Calculated properties

compound, functional, remark, d(Pt–C) at the transition state for the bond being cleaved [Å], TS C···H distance (bond formation) [Å], "absolute value of the transition-state imaginary frequency, frozen slab [cm⁻¹]", net charge on the adsorbate at the saddle point (Bader partitioning) [e], ZPE difference between transition state and initial state [eV]
Pt(CH3)F5 + H → PtF5 + CH4 reaction with all species adsorbed on Pt(111), rev-vdW-DF2, "the saddle is only one stage's, and another may be higher; DFT didn't follow the whole path", 2.18, 1.39, 1206, -0.84, -0.07